At the HSE06 + SOC level, electrons in YScO3 (P63cm) shows a max. power factor/τ (T = 300 K) of 19 ×10¹⁰ W/(m K² s), a max. power factor/τ (T = 600 K) of 38 ×10¹⁰ W/(m K² s) and a max. power factor/τ (T = 900 K) of 56 ×10¹⁰ W/(m K² s).
At the r2SCAN + SOC level, mobile electrons in Sn1 Sr2 (No. 62) (remark: The undoped crystal's own electrons and holes change the coefficient by 10 μV/K or more up to 10¹⁸ per cm³ at 600 K and up to 10¹⁹ at 900 K, and the second set's often at heavier doping and lower temperature too. Those values hang on the gap, and on giving electrons and holes the same relaxation time. r2SCAN usually makes a gap too narrow. HSE06 gives these bands a gap of 0.57 eV) shows a (S²σ/τ)_max at T = 300 K subject to abs(S) ≥ 100 μV/K of 3.0 ×10¹⁰ W/(m K² s).
According to r2SCAN + SOC, mobile electrons in Ce1 Li2 P2 (No. 164) (remark: The undoped crystal's own electrons and holes change the coefficient by 10 μV/K or more up to 10¹⁹ per cm³ at 600 K and up to 10²¹ at 900 K, and the second set's often at heavier doping and lower temperature too. Those values, of which some even have their sign reversed, hang on the gap, and on giving electrons and holes the same relaxation time. r2SCAN usually makes a gap too narrow. HSE06 gives these bands a gap of 1.36 eV; The electrons are so heavy that they may hop rather than move in bands, which the calculation assumes) has a max. power factor/τ (T = 300 K) of 4.0 ×10¹⁰ W/(m K² s), a max. power factor/τ (T = 600 K) of 6.1 ×10¹⁰ W/(m K² s) and a max. power factor/τ (T = 900 K) of 6.2 ×10¹⁰ W/(m K² s).
According to r2SCAN + SOC, electrons in SrAu2SnSe4 (I222) (remark: The undoped crystal's own electrons and holes change the coefficient by 10 μV/K or more up to 10¹⁸ per cm³ at 900 K, and the second set's often at heavier doping and lower temperature too. Those values hang on the gap, and on giving electrons and holes the same relaxation time. r2SCAN usually makes a gap too narrow. HSE06 gives these bands a gap of 1.28 eV) has a max. power factor/τ (T = 300 K) of 12 ×10¹⁰ W/(m K² s), a max. power factor/τ (T = 600 K) of 23 ×10¹⁰ W/(m K² s) and a max. power factor/τ (T = 900 K) of 27 ×10¹⁰ W/(m K² s).
At the HSE06 + SOC level, mobile electrons in Hf1 S2 (No. 166) shows a max. power factor/τ (T = 300 K) of 18 ×10¹⁰ W/(m K² s), a max. power factor/τ (T = 600 K) of 45 ×10¹⁰ W/(m K² s) and a max. power factor/τ (T = 900 K) of 83 ×10¹⁰ W/(m K² s).
According to HSE06 + SOC, mobile electrons in Ba1 Sn2 Sr3 (No. 26) has a max. power factor/τ (T = 300 K) of 5.2 ×10¹⁰ W/(m K² s), a max. power factor/τ (T = 600 K) of 16 ×10¹⁰ W/(m K² s) and a max. power factor/τ (T = 900 K) of 27 ×10¹⁰ W/(m K² s).
According to HSE06 + SOC, mobile electrons in As1 Bi3 S3 (No. 11) has a (S²σ/τ)_max at T = 300 K subject to abs(S) ≥ 100 μV/K of 2.7 ×10¹⁰ W/(m K² s) and a (S²σ/τ)_max at T = 600 K subject to abs(S) ≥ 100 μV/K of 15 ×10¹⁰ W/(m K² s).
According to r2SCAN + SOC, holes in CaCl2·6H2O (P321) has a max. power factor/τ (T = 300 K) of 16 ×10¹⁰ W/(m K² s), a max. power factor/τ (T = 600 K) of 25 ×10¹⁰ W/(m K² s) and a max. power factor/τ (T = 900 K) of 28 ×10¹⁰ W/(m K² s).
At the HSE06 + SOC level, electrons in GeSbTe3 (R-3) shows a (S²σ/τ)_max at T = 300 K subject to abs(S) ≥ 100 μV/K of 1.4 ×10¹⁰ W/(m K² s).
According to HSE06 + SOC, hole carriers in cubic BaZrO₃ (No. 221) has a max. power factor/τ (T = 300 K) of 35 ×10¹⁰ W/(m K² s), a max. power factor/τ (T = 600 K) of 68 ×10¹⁰ W/(m K² s) and a max. power factor/τ (T = 900 K) of 92 ×10¹⁰ W/(m K² s).
According to hybrid DFT (HSE06), hole carriers in P5 Tm1 (No. 11) has a max. power factor/τ (T = 300 K) of 5.0 ×10¹⁰ W/(m K² s), a max. power factor/τ (T = 600 K) of 15 ×10¹⁰ W/(m K² s) and a max. power factor/τ (T = 900 K) of 26 ×10¹⁰ W/(m K² s).
At the HSE06 + SOC level, hole carriers in Bi2 Mg1 Te4 (No. 166) shows a (S²σ/τ)_max at T = 300 K subject to abs(S) ≥ 100 μV/K of 2.5 ×10¹⁰ W/(m K² s) and a (S²σ/τ)_max at T = 600 K subject to abs(S) ≥ 100 μV/K of 6.6 ×10¹⁰ W/(m K² s).